compound	space group	case	method	remark	result
MnPtNi6	P4/mmm, no. 123	-	DFT-LDA	-	N(E) within ~0.2 eV of EF 1.584 states/eV per atom; spin polarization near EF -42.14 %; maximum spin magnetic moment on a single atom 3.056 μ_B
Pb2ZrRuO6	P4/mmm, no. 123	-	r2SCAN meta-GGA	-	N(E) within ~0.2 eV of EF 0.231 states/eV per atom; spin polarization near EF -90.99 %; maximum spin magnetic moment on a single atom 1.434 μ_B
In3GaTe3Se	Immm, no. 71	uniaxial strain ∥ [100]: +2.4%	DFT (PBEsol)	-	N(E) within ~0.2 eV of EF 0.404 states/eV per atom; uniaxial stress (tension positive) 1.915 GPa
A15 Ta3Au	-	-1.5% (110) biaxial strain	DFT (PBEsol)	-	N(E) within ~0.2 eV of EF 1.337 states/eV per atom; E_strain 7.351 meV/atom; ⟨σ∥⟩ (tension positive) -4.808 GPa
trichromium silicide	Pm-3n, no. 223	-	BLYP	-	N(E) within ~0.2 eV of EF 0.749 states/eV per atom
full-Heusler MnFe2Si	-	-	PW91	not the ground state	N(E) within ~0.2 eV of EF 0.987 states/eV per atom; mean magnitude of the group velocity on the Fermi surface 1.344 10⁵ m/s; spin polarization near EF 98.39 %; maximum spin magnetic moment on a single atom 2.801 μ_B
CoNiAl2	Cmmm, no. 65	-	PW91	-	N(E) within ~0.2 eV of EF 0.626 states/eV per atom
Ni2SeTe	-	atomically thin sheet	optB88-vdW	-	N(E) within ~0.2 eV of EF 1.034 states/eV per atom
silver arsenide	Pmm2, no. 25	-2% (001) biaxial strain	DFT (PBEsol)	-	N(E) within ~0.2 eV of EF 0.309 states/eV per atom; mean magnitude of the group velocity on the Fermi surface 7.589 10⁵ m/s; E_strain 4.942 meV/atom; ⟨σ∥⟩ (tension positive) -2.197 GPa
InGaBi2	P-4m2, no. 115	-	revPBE	doubtful	N(E) within ~0.2 eV of EF 0.099 states/eV per atom
PbZnSSe	P4/mmm, no. 123	cell parameters taken from PbCdSSe	DFT-LDA	-	N(E) within ~0.2 eV of EF 0.228 states/eV per atom; mean magnitude of the group velocity on the Fermi surface 6.621 10⁵ m/s
Pd4GeSi3	Pm, no. 6	-	DFT (PBE)	-	N(E) within ~0.2 eV of EF 0.256 states/eV per atom
TaVSe5	Pm	on the lattice of TaNbSe5	DFT (PBE)	-	N(E) within ~0.2 eV of EF 0.478 states/eV per atom; spin polarization near EF 53.55 %; maximum spin magnetic moment on a single atom 1.677 μ_B
MoCrTe4	P-6m2, no. 187	sheared by +2.25% between the [11-20] and [1-100] axes	vdW-DF-cx	-	N(E) within ~0.2 eV of EF 0.378 states/eV per atom; spin polarization near EF 77.74 %; maximum spin magnetic moment on a single atom 2.382 μ_B
YbZrWO6	P4mm, no. 99	-	DFT (PBE)	-	N(E) within ~0.2 eV of EF 0.659 states/eV per atom
AlCo	P-6m2, no. 187	-	LDA (VWN)	-	N(E) within ~0.2 eV of EF 0.721 states/eV per atom; mean magnitude of the group velocity on the Fermi surface 4.189 10⁵ m/s; spin polarization near EF -5.18 %; maximum spin magnetic moment on a single atom 0.562 μ_B
Ti3HfCN3	Amm2	+1.5% biaxial strain in the (100) plane	vdW-DF-C09	-	N(E) within ~0.2 eV of EF 0.362 states/eV per atom; E_strain 8.041 meV/atom; ⟨σ∥⟩ (tension positive) 8.254 GPa
TiHf2C2N	I4mm, no. 107	-	DFT (PBEsol)	-	N(E) within ~0.2 eV of EF 0.226 states/eV per atom
FeCo2NiB4	Pm, no. 6	at p = 4 GPa	DFT (PBE)	doubtful	N(E) within ~0.2 eV of EF 0.290 states/eV per atom
hafnium monosilicide	Fm-3m, no. 225	-	SCAN	-	N(E) within ~0.2 eV of EF 0.241 states/eV per atom; mean magnitude of the group velocity on the Fermi surface 4.703 10⁵ m/s
AgAl	P-6m2, no. 187	+2% (0001) biaxial strain	TPSS	-	N(E) within ~0.2 eV of EF 0.260 states/eV per atom; mean magnitude of the group velocity on the Fermi surface 9.797 10⁵ m/s; E_strain 6.397 meV/atom; ⟨σ∥⟩ (tension positive) 2.867 GPa
iron oxychloride	-	atomically thin sheet	DFT (PBEsol)	not the ground state	N(E) within ~0.2 eV of EF 1.003 states/eV per atom; spin polarization near EF -45.50 %; maximum spin magnetic moment on a single atom 3.351 μ_B
GaAlO3	Pm-3m	-	revTPSS	-	N(E) within ~0.2 eV of EF 0.385 states/eV per atom
Ge2N2O	I4/mmm, no. 139	at p = 4.5 GPa	WC	-	N(E) within ~0.2 eV of EF 0.124 states/eV per atom